DFT results

[DFT-HSE06] monoclinic Pb3STe2 (C2/m): V/N = 32 A^3/atom
[vdW-DF-cx] orthorhombic CdNaRbSeTe (Ama2): V/N = 33 A^3/atom